Simulation summary

According to DFT-HSE06, a Cu-for-Hf substitution in hafnon (HfSiO4) (net spin 4 μB at charge +1 and 3 μB at charge 0) (remark: the same atoms are lower as another defect; the spin is unsure; such values missed their lab check) has an accepting-mode phonon energy ħΩ for charge state +1, along the +1/0 configuration coordinate of 28 meV, a lattice relaxation energy in charge state 0, starting from the relaxed structure of charge state +1 of 1.18 eV, a Huang-Rhys parameter for charge state 0, from the relaxed geometry of charge state +1 of 33, an accepting-mode phonon energy ħΩ for charge state 0, along the +1/0 configuration coordinate of 29 meV and a photoluminescence linewidth at 0 K for recombination of a conduction-band electron with the defect in charge state +1 of 0.48 eV.
At the DFT-PBEsol level, Be migration by the vacancy mechanism in MgO [Fm-3m] (path: the lowest for long-range travel, on Mg's site, paired with a vacancy of Mg, charge -2) (remark: a rival form or path lies close; not checked against measurements) shows a ΔVm (> 0 if the migration barrier rises under compression) of 4.2 Å3, a biaxial strain sensitivity of the activation energy for migration, (001) plane, tension positive, signed minimum over orientations of -93 meV/%, a strain derivative of the migration barrier for biaxial strain in the (001) plane (tensile positive), maximum over orientations of -30 meV/%, a min. dE_m/dε over orientations (uniaxial stress ∥ [110], tensile ε > 0) of -132 meV/% and a maximum strain derivative of the migration barrier over orientations, uniaxial stress along [110] (tensile strain positive) of 45 meV/%.
According to PBEsol at r²SCAN's lattice, N on P's site next to a vacancy of P in zinc-blende GaP [F-43m] (charge +1, C1 symmetry, local vibrational mode: the highest of 3, mainly a stretch of Ga-N) has an ω_harm (64-site cell, 1 k-point) of 543 cm^-1.
At the DFT-HSE06 level, an Se-substituted N dangling bond with two Si back-bonds near the Si3N4/polar Al0.25Ga0.75N interfaces (1.8 Å into the amorphous Si3N4 from interface 2, the N face, (000-1), of Al0.25Ga0.75N against Si3N4) (remark: one site in one model; this method missed its lab check) shows an energy of the +1/0 transition level relative to the valence-band edge of Al0.25Ga0.75N of 1.31 eV.
At the HSE06 on r²SCAN geometries level, SiC [F-43m] (in shear on (001) along [110], other stresses relaxed) (remark: on a coarse k-mesh that may miss the band edges) shows a band gap at the r2SCAN maximum stress of 0.79 eV.
At the PBEsol on r²SCAN geometries level, Ir diffusion via vacancies in TiSi2 [Cmcm] (on Ti's site, paired with a vacancy of Ti, axes a < c < b) (remark: not checked against measurements; activation energies built on it missed their lab check) shows an Em along [100] of 4.25 eV, an upper bound on the migration barrier within the (010) plane of 4.76 eV, an upper-bound activation energy for migration in three dimensions of 6.43 eV and an energy of the highest solute–vacancy exchange transition state above the lowest-energy solute–vacancy pair of 4.27 eV.
At the optB88-vdW//rev-vdW-DF2 level, MoBr4(ads) on CO-precovered Mo(110) with a CO areal density of 10.7 × 10^14 cm⁻² (1.12 nm² cell) (remark: a rough estimate, and no saddle; the path's top lies elsewhere) shows an energy required to push the molecule through the adsorbed layer, relative to the gas of 0.94 eV.
At the RPBE on rescaled rev-vdW-DF2 geometries level, interstitial B in the W(110) subsurface (1.8 B atoms/nm², most stable site 2.15 to 4.3 Å deep) (remark: the same calculation in rev-vdW-DF2 missed its lab check on pure metals) shows an E_abs(B) vs. BH3(g) − 3/2 H2(g) (exothermic if < 0) of 1.11 eV and a ΔE vs. B(ads) of 2.09 eV.